{"formula": "a-InGaZnO4 containing one V_O (cooling rate = 3 K/ps)", "case": "mean over sites", "xc": "HSE06 hybrid DFT", "remark": "a learned potential made the glass; probably too shallow; leaves out levels buried in the valence band, so may be too shallow; some of its traps are shallow in r2SCAN, and may ionise in a larger cell", "occupied Kohn-Sham defect level with respect to the conduction band edge, charge 0 [eV]": -1.47}
{"formula": "amorphous SiO_x network with stoichiometry x = 1.5 (represented by Si44O66)", "case": "reaction Si-Si + HF → Si-F + H-Si of one molecule with one Si-Si bond, at one 2.32 Å bond picked as typical, with the attacked Si bonded to 3 O and 1 Si, and the leaving Si to 2 O and 2 Si at angles of 97°, 109° and 130° to the bond", "xc": "transition-state theory on r2SCAN+rVV10", "remark": "not checked against measurements; the glass is a bond-switching model; other bonds change too; the highest of 2 saddles; leaves out any barrier to the bond's final parting; a higher saddle may lie on the way; no tunnelling or back reaction", "log10(A/s⁻¹) at 25 °C (ZPE term included in A)": 15.1, "log10(k/s⁻¹) at 400 °C, with the molecule already next to the bond": 4.1, "log10(r/s⁻¹) for the per-bond rate r at 400 °C and an equilibrium gas pressure of 1 bar": -3.0, "log10(A/s⁻¹) at 400 °C (ZPE term included in A)": 14.2, "log10(k/s⁻¹) at 900 °C, with the molecule already next to the bond": 8.2, "log10(r/s⁻¹) for the per-bond rate r at 900 °C and an equilibrium gas pressure of 1 bar": 0.9}
{"formula": "LaRh3B2", "sg": "P6/mmm", "case": "r2SCAN structure", "xc": "GGA-PBEsol", "ballistic conductance per unit area across the (0001) plane [×10¹⁵ S/m²]": 1.08, "ballistic conductance per unit area across the (10-10) plane [×10¹⁵ S/m²]": 0.427, "ballistic conductance per unit area across the (11-20) plane [×10¹⁵ S/m²]": 0.430, "ballistic conductance per unit area across the (10-11) plane [×10¹⁵ S/m²]": 0.940}
{"formula": "the gas-phase dissociative ionization e⁻ + SiMe3(SH) → SiMe3 + SH⁺ + 2 e⁻", "xc": "r2SCAN-D4//ωB97X-D3(BJ)", "remark": "not checked against measurements", "Eth (thermochemical, 0 K) [eV]": 14.24}
{"formula": "gas-phase dissociation SnMeCl3⁺ → SnCl3 + CH3⁺", "xc": "ωB97M-V//ωB97X-D3(BJ)", "remark": "not checked against measurements", "D(0 K) [eV]": 2.19}
{"formula": "aqueous cleavage of the Si-Si bond of Si(OH)-Si at a corner of a ten-atom cage cut from silicon and capped with H, as on a (111) face (a cluster model of silicon) by HF", "case": "3 further explicit waters, etchant at 1 mol/L, associative path", "xc": "LC-ωPBE-D3(BJ)/SMD//B3LYP-D4", "remark": "this method missed its lab check; no saddle was found, so a constrained structure stands in for it", "Gibbs free energy of TS2 (Si–Si bond cleavage) relative to the separated reactants at 25 °C [kJ/mol]": 109.0}
{"formula": "silicon", "case": "complex formed by the N interstitial and the O interstitial (N_i–O_i), in its lowest form at each charge", "xc": "HSE06 hybrid DFT", "remark": "a charge isn't stable at this strain", "thermodynamic transition level +1/-1 above the valence band edge for -2% biaxial strain on (001), in the most stable defect orientation [eV]": 0.941, "thermodynamic transition level +1/-1 above the valence band edge for +2% biaxial strain on (001), in the most stable defect orientation [eV]": 0.890}
{"formula": "Co(acac)2 adsorbed on Co/Si-terminated CoSi2(110)", "case": "acac: acetylacetonate", "xc": "optB88-vdW//rev-vdW-DF2", "remark": "the same calculation in rev-vdW-DF2 missed its lab check", "adsorption energy E_ads (negative = bound) [eV]": -3.13, "formation energy referenced to solid Co and gas-phase CH4, H2O and H2 [eV]": 7.83}
{"formula": "Si-Ge bond breaking by HF2⁻(aq) in SiGe modeled as a SiH3-GeH3 cluster", "case": "3 further explicit waters, etchant at 1 mol/L, associative path", "xc": "PBE0-D3(BJ)/SMD//B3LYP-D4", "remark": "this method missed its lab check; no saddle was found, so a constrained structure stands in for it", "ΔG‡(TS2) with respect to the separated reactants for Si–Ge bond scission at 25 °C [kJ/mol]": 77.7}
{"formula": "F⁻-induced Ge-Ge bond breaking in GeH2(GeH3)-GeH3 (a germanium cluster model) in water", "case": "3 further explicit waters, etchant at 1 mol/L, direct path with no adduct", "xc": "ωB97M-V/SMD//B3LYP-D4", "remark": "this method missed its lab check; ωB97M-V's barriers for Ge and SiGe are far above those from measured etch rates", "gas-phase electronic energy term in the Gibbs free energy barrier ΔG‡ at 25 °C [kJ/mol]": 35.5, "solvation part of ΔG_act (continuum model, T = 25 °C) [kJ/mol]": 79.3, "ZPE contribution to ΔG‡ at 25 °C [kJ/mol]": -8.6, "thermal correction to ΔH‡ at 25 °C (ZPE not included) [kJ/mol]": 0.1, "entropy correction (-TΔS) to the Gibbs activation energy at 25 °C [kJ/mol]": 53.0}
{"formula": "4H-SiC", "sg": "P63mc", "case": "interstitial Zn, 4H polytype, charge +2, no free-carrier scattering, 1e20 defects/cm³, averaged over directions", "xc": "r2SCAN + T-matrix and Boltzmann transport", "remark": "this method missed its lab check on dopants that give free carriers; the defect's scattering is probably a little low", "relative reduction in κph (300 K) [%]": 60, "increase in thermal resistivity at 300 K [m K/kW]": 3.4}
{"formula": "gaseous Ti(C5Me5)⁺", "case": "cation of: (pentamethylcyclopentadienyl)titanium", "xc": "ωB97M-V//ωB97X-D3(BJ)", "spin multiplicity of the lowest electronic state": 3}
{"formula": "decomposition of CH2N* into CH2* and N* over Hf/N-terminated HfN(100)", "xc": "optB88-vdW//rev-vdW-DF2", "remark": "the same calculation in rev-vdW-DF2 missed its lab check; the program warned about an electronic state", "forward activation barrier from the adsorbed reactant [eV]": 1.61}
{"formula": "clean GaAs(001)-c(4×4)α", "case": "neutral P atom on As's site, 1.28 nm² cell", "xc": "RPBE//r2SCAN+rVV10", "remark": "r2SCAN+rVV10 missed its lab check", "segregation energy from the eighth atomic layer to the top atomic layer (negative if favourable) [eV]": 0.35, "segregation energy from the eighth atomic layer to the second atomic layer (a fourfold site) (negative if favourable) [eV]": 0.05, "segregation energy from the eighth atomic layer to the second atomic layer (a fourfold site next to two anions) (negative if favourable) [eV]": 0.13, "segregation energy from the eighth atomic layer to the second atomic layer (a threefold site) (negative if favourable) [eV]": 0.22, "segregation energy from the eighth atomic layer to the second atomic layer (a threefold site next to one anion) (negative if favourable) [eV]": 0.24, "segregation energy from the eighth atomic layer to the fourth atomic layer (negative if favourable) [eV]": -0.05}
{"formula": "atomic hydrogen occupying a subsurface interstice of aluminum/nickel-terminated NiAl(110)", "case": "1.4 H atoms/nm², most stable site 2.15 to 4.3 Å deep", "xc": "BEEF-vdW on rescaled rev-vdW-DF2 geometries", "remark": "the same calculation in rev-vdW-DF2 missed its lab check on pure metals", "incorporation energy of H with μ_H = ½ E(H2) (gas-phase molecule, negative if exothermic) [eV]": 0.99, "energy referenced to hydrogen adsorbed on the surface [eV]": 1.16}
{"formula": "gas-phase dissociation GeMe3(OAc) → GeMe2(OAc) + CH3", "xc": "B2GP-PLYP-D3(BJ)//ωB97X-D3(BJ)", "remark": "not checked against measurements", "BDE at 0 K [eV]": 3.45}
{"formula": "a-Al2O3 with a surface OH coverage of 7.2 per nm²", "case": "reaction C4H4N* + H2 → pyrrole + H* at a full inhibitor layer of pyrrole (bound by pyrrole + OH* → C4H4N* + H2O; 2.7 per nm²), 1.11 nm² cell, gas at 10 Pa", "xc": "transition-state theory on r2SCAN+rVV10", "remark": "this method missed its lab check on layers' densities and losses; a higher saddle may lie on the way; one patch of a glass that a learned potential made; the slab has a lower form", "log10(net TOF / s⁻¹) at 150 °C, without competing reactions": -17.3, "log10(net TOF / s⁻¹) at 250 °C, without competing reactions": -13.5, "log10(net TOF / s⁻¹) at 350 °C, without competing reactions": -11.0, "log10(net TOF / s⁻¹) at 450 °C, without competing reactions": -9.2}
{"formula": "the reaction Mo(PhEt)2* → Mo(cyclo[C(CHCH3)CHCHCHCHCH])(PhEt)* + H* on Mo(110) precovered with 9.1 H per nm²", "case": "1.75 nm² cell, PhEt: ethylbenzene", "xc": "r2SCAN+rVV10//rev-vdW-DF2", "remark": "the same calculation in rev-vdW-DF2 missed its lab check on clean surfaces' barriers", "forward activation barrier from the adsorbed reactant [eV]": 0.25, "ΔEa,app (covered − clean), with gas-phase reference states [eV]": 0.19}
{"formula": "wurtzite AlN co-doped with Ca (16.7% of cation sites) and Ti (16.7% of cation sites)", "case": "stress-free, one quasi-random Al32Ca8Ti8N48 cell", "xc": "DFT-LDA", "remark": "the same calculation in HSE06 missed its lab check", "computed band gap Eg (counting any defect levels) [eV]": 1.33}
{"formula": "cubic diamond (carbon)", "case": "complex formed by Al on a lattice site and B on a lattice site (AlC–BC), in its lowest form at each charge", "xc": "DD-r2SCAN", "charge-state transition level (-/0) referenced to the VBM [eV]": 2.28, "d(ET − EV)/dp, 0/-1 level [meV/GPa]": 5, "d[EC − ε(0/-1)]/dP [meV/GPa]": 1}
{"formula": "RP-phase Sr5Ti4O13", "case": "(001) film at -1% biaxial strain, space group Ccce", "xc": "r2SCAN+rVV10", "remark": "not checked against measurements", "effective coordination number of Ti": 6, "maximum displacement of titanium atoms from their ideal sites [Å]": 0.05, "maximum displacement of oxygen atoms from their ideal sites [Å]": 0.19}
{"formula": "α-cristobalite SiO2(101) with 4.9 single silanols per nm²", "case": "Mo atom (in C10H23MoN3; bonded to 3 N, and to O of the surface) of the adsorbed product of the step O-Mo(NtBu)2(NMe2)* + O → O-Mo(NtBu)2(NMeCH2)* + OH (earlier: Mo(NtBu)2(NMe2)2 binds at O-H and loses NMe2 as HNMe2), coverage 0.61 per nm²", "xc": "HSE06 ΔSCF on r2SCAN+rVV10 geometries", "remark": "its lab check passed, but had no case like this; its calibration, in a metal, may not carry over; the product may have lower forms; about the mean of a spin-split line; less sure for a transition metal in a compound", "Mo 3d5/2 XPS binding energy referred to the vacuum level of the surface before adsorption and calibrated to a single measured peak [eV]": 235.97}
{"formula": "amorphous Si3N4 surface with 4.3 NH2 nm⁻² and 4.3 NH nm⁻²", "case": "reaction PH3 → PH2* + H* (with the H going to the surface's N, opening one of the surface's Si-N bonds), 1.16 nm² cell, gas at 10 Pa", "xc": "transition-state theory on ωB97M-V//r2SCAN+rVV10", "remark": "r2SCAN+rVV10 missed its lab check on sticking probabilities; an unconfirmed saddle; its edge-sharing tetrahedra may be unusually reactive; one patch of a glass that a learned potential made; the product can fall back, so it assumes a further step that takes 1 s; the saddle may be that of another motion; the slab has a lower form; with estimated vibrations", "log10(net TOF / s⁻¹) at 150 °C, without competing reactions": -13.9, "log10(net TOF / s⁻¹) at 250 °C, without competing reactions": -13.4, "log10(net TOF / s⁻¹) at 350 °C, without competing reactions": -13.1, "log10(net TOF / s⁻¹) at 450 °C, without competing reactions": -12.8}
{"formula": "the gas-phase reaction Cr(CO)5(py) → Cr(CO)5 + pyridine", "case": "py: pyridine", "xc": "a collision-limit estimate on ωB97M-V//PBE0-D3(BJ)", "remark": "not checked against measurements", "upper limit of log10 k∞ (k∞ in s⁻¹) at 200 °C": 4.8, "upper limit of log10 k∞ (k∞ in s⁻¹) at 300 °C": 7.3, "upper limit of log10 k∞ (k∞ in s⁻¹) at 400 °C": 9.1}
{"formula": "Si-N bond breaking by OH⁻(aq) in SiCN modeled as a Si(NH2)3-N(CH3)2 cluster", "case": "3 further explicit waters, etchant at 1 mol/L, associative path", "xc": "ωB97M-V/SMD//B3LYP-D4", "remark": "this method missed its lab check", "free energy of the pre-reaction complex with respect to the isolated reactants at 25 °C [kJ/mol]": 34.8, "ΔG_TS1 referenced to the separate reactants (Si–O bond making and H transfer, T = 25 °C) [kJ/mol]": 67.1, "Gibbs free energy of the first intermediate (adduct) relative to the separated reactants at 25 °C [kJ/mol]": 48.3, "relative Gibbs energy of the adduct INT2 (25 °C, separated reactants as zero) [kJ/mol]": 13.7, "ΔG‡ for Si-N bond cleavage via TS3 measured from the separated reactants at 25 °C [kJ/mol]": 17.2, "ΔG(separated reactants → product complex) at 25 °C [kJ/mol]": -41.9}
{"formula": "wurtzite Al0.67Sc0.33N(0001) sandwiched between short-circuited N-terminated WN(0001) electrodes", "case": "8 cation planes thick, ordered alloy with zigzag chains of the rarer cation, NiAs-type WN strained to fit the film, abrupt single-domain model, at the interface that the polarization points toward", "xc": "r2SCAN+rVV10", "remark": "not checked against measurements; an electrode reconstructed", "areal density of Sc(film)–W(electrode) contacts [per nm²]": 10.9, "closest Sc(film)···W(electrode) contact [Å]": 3.18, "mean contact distance d(Sc_film–W_electrode) [Å]": 3.55, "areal density of Al(film)–W(electrode) contacts [per nm²]": 3.6, "closest Al(film)···W(electrode) contact [Å]": 3.31, "mean contact distance d(Al_film–W_electrode) [Å]": 3.31}
{"formula": "Si-substituted ZrO2 with the tetragonal P42/nmc structure and an Si cation fraction of 6.25%", "case": "clamped to the polar phase's (111) plane at +2% biaxial strain, in its own lowest orientation, one quasi-random Zr30Si2O64 cell", "xc": "r2SCAN+rVV10", "remark": "not checked against measurements; the tetragonal cell is distorted, and is tetragonal only on average", "shortest pseudocubic lattice parameter [Å]": 5.077, "intermediate edge length of the pseudocubic cell [Å]": 5.142, "pseudocubic long-axis length [Å]": 5.232}
{"formula": "Ni2Al3", "sg": "P-3m1", "case": "O hopping between interstitial positions, at the highest saddle for diffusion in three dimensions, O next to 3 Al and 2 Ni", "xc": "r2SCAN meta-GGA", "remark": "rough, from a coarse k-mesh", "defect relaxation volume [Å³]": 14.4}
{"formula": "freestanding (111)-oriented Hf0.5Zr0.5O2 thin film 8 cation layers thick, cut from the ferroelectric orthorhombic Pca2_1 phase", "case": "polar axis c, Hf and Zr in alternate planes, with 4 H2O taken up on each face per 45 Å² cell", "xc": "one-shot HSE06 on r2SCAN+rVV10 orbitals and geometries", "remark": "not checked against measurements; some molecules are loosely bound and turn easily; sensitive to the arrangement of H; the k-mesh can miss a band edge", "IE (positive polar face) [eV]": 4.08, "IE of the P⁻ face [eV]": 8.41, "Eea (positively polarised face) [eV]": 0.83, "Eea (negatively polarised face) [eV]": 5.16, "computed band gap Eg (counting any surface states) [eV]": 3.25}
{"formula": "pair of neutral Pd and Ag atoms in vacuum", "case": "lowest electronic state found", "xc": "scalar-relativistic r2SCAN", "ΔE from the lowest to the next-lowest electronic configuration found at R = 0.35 Å [eV]": 0.03, "ΔE from the lowest to the next-lowest electronic configuration found at R = 0.45 Å [eV]": 0.14, "ΔE from the lowest to the next-lowest electronic configuration found at R = 0.5 Å [eV]": 0.68, "ΔE from the lowest to the next-lowest electronic configuration found at R = 0.8 Å [eV]": 0.87, "ΔE from the lowest to the next-lowest electronic configuration found at R = 0.9 Å [eV]": 0.31, "ΔE from the lowest to the next-lowest electronic configuration found at R = 1 Å [eV]": 0.27}
{"formula": "one K atom on substrate-free monolayer 1H-WS2 with one vacant W site", "case": "where it lands, in a periodic sheet of 80 atoms", "xc": "r2SCAN+rVV10", "absolute HOMO level on the vacuum scale, atom side [eV]": -4.47, "LUMO energy referenced to vacuum at the atom-bearing face [eV]": -4.16}
{"formula": "Si–O bond cleavage by aqueous OH⁻ in the low-k organosilicate cluster model Si(OSiH3)2(CH3)-OSiH3", "case": "3 further explicit waters, etchant at 1 mol/L, associative path", "xc": "LC-ωPBE-D3(BJ)/SMD//B3LYP-D4", "remark": "this method missed its lab check", "free energy of the pre-reaction complex with respect to the isolated reactants at 25 °C [kJ/mol]": 46.9, "ΔG of TS1 for Si-O bond formation at 25 °C with respect to the separate reactants [kJ/mol]": 65.9, "relative Gibbs energy of the intermediate adduct (25 °C, separated reactants taken as zero) [kJ/mol]": 32.5, "ΔG‡(TS2) with respect to the separated reactants for Si–O bond scission at 25 °C [kJ/mol]": 48.8, "ΔG(separated reactants → product complex) at 25 °C [kJ/mol]": -0.2}